DFT results

Calculations on the gas-phase adduct of W(OH)2Cl4 with H2O preceding protonolysis to W(OH)3Cl3 and HCl (singlet) with PW6B95-D3(BJ)//ωB97X-D3(BJ) (remark: not checked against measurements) yield an enthalpy at 298 K relative to the separated reactants of -46.3 kJ/mol.
With DFT-PBEsol, we obtain for the band of the Si-H stretch of SiH bonded to three Si (5 modes per cell) at the reacting site before the step Si-H* + MoOCl4 → Si-MoOCl3* + HCl on H-passivated Si(100)-2×1 surface made up of H–Si–Si–H dimers (1.2 nm² cell) a harmonic wavenumber (intensity-weighted mean) of 2097 cm-1.
With LAK on r²SCAN geometries, we obtain for a Ga atom (bonded to 5 O; 2.86 Å from the defect) at interstitial H (charge +1; as a hydroxyl; nearest metals Ga at 2.3 Å, Zn at 2.4 Å, Zn at 2.5 Å, Zn at 2.5 Å and Ga at 2.9 Å) in a-InGaZnO4 at a low density of 5.53 g/cm³ (remark: such values missed their lab check; a learned potential made the glass) a quadrupole coupling C_Q of ⁷¹Ga of -17.8 MHz.
Calculations on ZrF4(g) + 2 Si2Cl6(g) + 6 H2(g) → ZrSi2(s) + 2 SiF2(g) + 12 HCl(g) with optB88-vdW//rev-vdW-DF2 (remark: this method missed its lab check, putting depositions too far uphill) yield an electronic reaction energy of 12.01 eV, a reaction free energy with each gas at 1 bar (200 °C) of 8.19 eV, a reaction free energy with each gas at 1 bar (300 °C) of 7.42 eV and a reaction free energy with each gas at 1 bar (400 °C) of 6.67 eV.
Calculations on the decomposition of SiH2I2* into SiH2I* and I* over Si-terminated C54 TiSi2(111) with N(CH3)2 preadsorbed at 3.7 × 10¹⁴ cm⁻² (1.36 nm² cell) with rev-vdW-DF2 (remark: this method missed its lab check on clean surfaces' barriers; the layer rearranges into a higher form than its reference, and a lower one may exist; the clean surface was searched harder than the layer; it binds differently on the clean surface) yield an energy of the transition state less that on the clean surface, both relative to the gas of 0.36 eV.
With DFT-PBEsol, we obtain for the band of the Hf-O stretch of OH bonded to Hf (one mode per cell) at the reacting site before the step O-HfCl2(OH)* + H2O → O-HfCl(OH)2* + HCl (earlier: HfCl4 binds at O-H and loses Cl as HCl, then H2O replaces the grafted group's Cl with OH, releasing HCl) on α-cristobalite SiO2(101) with 4.9 single silanols per nm² (1.6 nm² cell) (remark: such values missed their lab check in r2SCAN+rVV10; less sure, as it couples to atoms that were held) a harmonic wavenumber of 561 cm-1.
Calculations on near-interface oxygen vacancy in a-Al2O3/a-SiO2 (0.9 Å into the amorphous SiO2 from interface 1, total charge 0, reaction: Si-Si + HF → Si-F + H-Si) with RPBE (remark: one path at one site in one model; not checked against measurements) yield a forward barrier of 1.99 eV, a reverse barrier of 1.69 eV and a reaction energy (final less initial state) of 0.31 eV.
Calculations on an O atom (bonded to 1 In, 1 Ga and 1 Zn; to 1 In, 1 Ga and 2 Zn without the defect; 2.29 Å from the defect) at an O vacancy holding one H (charge -1; as H on metal; the missing O was bonded to 2 Ga and 2 Zn; nearest metals Zn at 1.3 Å, Ga at 1.9 Å, Ga at 2.4 Å, Zn at 2.5 Å and Zn at 2.9 Å) in amorphous In-Ga-Zn oxide (In:Ga:Zn = 1:1:4) with DFT-r2SCAN (remark: not checked against measurements; a learned potential made the glass; metals trap two of the electrons, and in HSE06 such forms are almost never as stable as charge +1; without the cell's charged background, about 0.2 eV higher per unit of positive charge; with the core hole its sign may differ) yield an initial-state O 1s binding-energy shift (relative to its element's mean in the defect-free film) of -0.41 eV and an initial-state O 1s binding-energy shift (relative to the same atom without the defect) of -0.33 eV.
Calculations on ZrO2:Al (tetragonal P42/nmc, 6.25 cat.% Al, compensating V_O at 1.56% of O sites, dopants sequentially filling adjacent cation planes ⊥ polar-phase c axis) (stress-free, Zr30Al2O63 cell) with r²SCAN+rVV10 yield an effective coordination number of Al of 4.0, a mean bond length of Al of 1.813 Å, an effective coordination number of Zr of 6.5, a mean bond length of Zr of 2.146 Å, an effective coordination number of O of 3.1 and a mean bond length of O of 2.118 Å.
With spin-polarized r²SCAN+rVV10 on geometries relaxed without spin, we obtain for a short-circuited TiN(111)/HfO2(001)/TiN(111) capacitor with a polar Pca2_1 film and Ti-terminated electrodes (10 cation planes thick, rock-salt TiN strained to fit the film, abrupt single-domain model, polarization counted from cubic fluorite) (remark: the same calculation in HSE06 missed its lab check) an electron barrier (interface that the polarization points away from) of 1.14 eV, an electron barrier (interface that the polarization points toward) of 1.24 eV, a hole barrier (interface that the polarization points away from) of 3.82 eV and a hole barrier (interface that the polarization points toward) of 3.73 eV.
With RPBE//rev-vdW-DF2, we obtain for the cleavage reaction N2H4(a) → 2 NH2(a) on the CH2CHCH2-covered Ir(111) facet (2.9 CH2CHCH2 per square nanometre) (1.03 nm² cell) (remark: the layer rearranges into a higher form than its reference, and a lower one may exist) an activation barrier from the adsorbed reactant of 0.46 eV, a reverse activation barrier from the separately adsorbed products of 1.48 eV and an energy of the transition state less that on the clean surface, both relative to the gas of 1.08 eV.
Calculations on an interstitial N atom in the subsurface layers of the Ni/Si-terminated NiSi(010) slab (axes b < a < c, 1.7 N atoms/nm², most stable site up to 2.15 Å deep) with RPBE on rescaled rev-vdW-DF2 geometries (remark: the same calculation in rev-vdW-DF2 missed its lab check on pure metals; a host atom moved far off its site; metastable, as a structure with a displaced host atom lies lower) yield an absorption energy (N taken from gaseous NH3 minus 3/2 H2, negative if exothermic) of 2.29 eV and an energy relative to N on the surface of 2.07 eV.